reaction AlH3(N(CH3)3)* → AlH2(N(CH3)3)* + H* on Al/Co-terminated CoAl(110) precovered with 14.3 Al per nm², supercell area of 0.91 nm² / harmonic transition-state theory on rev-vdW-DF2 (remark: this method missed its lab check on clean surfaces' barriers; the barrier may be too high, as the path starts above the reactants' lowest state; may be too fast, as any rise to the separated fragments isn't counted) / decadic logarithm of the forward rate coefficient in s⁻¹ at 200 °C 9.0 / decadic logarithm of the forward rate coefficient in s⁻¹ at 300 °C 9.9 / decadic logarithm of the forward rate coefficient in s⁻¹ at 400 °C 10.5 / log10 of the reaction probability per incident gas molecule at 300 °C 0.0